At the HSE06 + SOC level, conduction electrons in SbB₃O₆ (C2, no. 5) shows a (S²σ/τ)_max at T = 300 K of 4.0 ×10¹⁰ W/(m K² s), a (S²σ/τ)_max at T = 600 K of 10 ×10¹⁰ W/(m K² s) and a (S²σ/τ)_max at T = 900 K of 18 ×10¹⁰ W/(m K² s).
At the HSE06 + SOC level, p-type carriers in Ni2In-type strontium fluoride shows a (S²σ/τ)_max at T = 300 K of 16 ×10¹⁰ W/(m K² s), a (S²σ/τ)_max at T = 600 K of 36 ×10¹⁰ W/(m K² s) and a (S²σ/τ)_max at T = 900 K of 45 ×10¹⁰ W/(m K² s).